compound & system & theory & normal kinetic energy of GeCl at 19.91 fs [eV] & normal kinetic energy of GeCl at 40.08 fs [eV] & normal kinetic energy of GeCl at 61.48 fs [eV] & normal kinetic energy of GeCl at 84.84 fs [eV] & normal kinetic energy of GeCl at 106.15 fs [eV] & normal kinetic energy of GeCl at 126.77 fs [eV] \\
\hline
Ge(100)-(2×1) surface with all dimers doubly occupied by Cl (one per dimer atom) & recoil ejection of GeCl from the surface, GeCl as a whole, 10.4 eV at 50° off the outward normal, random open azimuth, 3 Ge-Ge bonds to substrate, Ge 2.03 Å below the highest atom, lateral cell 1.28 nm², T 0 K, one MD run & r2SCAN molecular dynamics & 3.75 & 2.97 & 2.91 & 3.00 & 2.97 & 2.83 \\